{"compound": "HfZr2Ti2N5", "space_group": "Immm", "method": "r²SCAN", "cell volume per atom [Å³/atom]": 11.0}
{"compound": "tetragonal GaSc2YC", "space_group": "#123", "method": "r2SCAN+D3(BJ)", "cell volume per atom [Å³/atom]": 19.3}